compound, symmetry, method, remark, ΔE_f [eV per atom]
MoTe4V2, "C2/m, #12", DFT-r2SCAN, doubtful: it includes the strain energy of another functional's geometry, -0.36
Zr2PbC, P63/mmc, DFT-PBEsol, -, -0.77
Au2CuSn4, C2/m, DFT-r2SCAN, -, -0.08
MgHg3SSe3, P3m1, DFT (LDA), -, -0.53
CPtSiSn, "Pmm2, #25", DFT-PBEsol, -, 0.17
Ge3Nb2, "C2/m, #12", N12, doubtful: it includes the strain energy of another functional's geometry, -0.44
Co2GeNiSi2, "P4/mmm, #123", MACE-MPA-0 (machine-learned potential), -, -0.27
Rb2Sb2Sn, "Ibam, #72", SevenNet-0+D3(BJ) (machine-learned potential), -, -0.36
NbS2Se6Sn3, "P3m1, #156", r2SCAN-L, doubtful: it includes the strain energy of another functional's geometry, -0.53
InB5PSb5, P3m1, PET-OMat-S (machine-learned potential), -, 0.32
AgAuIn8, "C222, #21", rVV10, doubtful: it includes the strain energy of another functional's geometry, -0.03
Cs2H6MnNa, "P-3m1, #164", MACE-MPA-0 (machine-learned potential), -, -0.21
Al2Co2IrMn2Pt, "Imma, #74", DFT-r2SCAN, doubtful: it includes the strain energy of another functional's geometry, -0.64
CdPtSn, F-43m, DFT-r2SCAN, -, -0.44
MgHgS2, P3m1, PET-MAD-S 1.6 (machine-learned potential), -, -0.94
CFeLaN, "P4/nmm, #129", DFT-PBEsol, -, -0.70